Computed values

Calculations on monoclinic LaPrAg2O5 (space group Cm) with GGA-PBEsol yield an energy of formation of -2.03 eV per atom.

With MACE-MPA-0 (machine-learned potential), we obtain for cubic Sr6ZrO8 (space group Fm-3m) an energy of formation of -3.03 eV per atom.

Calculations on orthorhombic ordered Ta0.5Nb0.5W3 (space group Imm2) with r²SCAN yield an energy of formation of -0.08 eV per atom.

Calculations on orthorhombic VNiSi (space group Pnma) with BEEF-vdW (remark: doubtful: it includes the strain energy of another functional's geometry) yield an energy of formation of -0.55 eV per atom.

Calculations on orthorhombic V4WRu (space group Cmmm) with TM (remark: doubtful: it includes the strain energy of another functional's geometry) yield an energy of formation of -0.23 eV per atom.

Calculations on hexagonal ZrAgAl (space group P6_3/mmc) with PET-MAD-S 1.6 (machine-learned potential) yield an energy of formation of -0.30 eV per atom.

With vdW-DF-cx, we obtain for orthorhombic MgZnNa4Si2Se8 (space group Amm2) (remark: doubtful: it includes the strain energy of another functional's geometry) an energy of formation of -0.77 eV per atom.

Calculations on orthorhombic Ga5PAs3Sb (space group Imm2) with HSE06 (remark: doubtful: it includes the strain energy of another functional's geometry) yield an energy of formation of -0.40 eV per atom.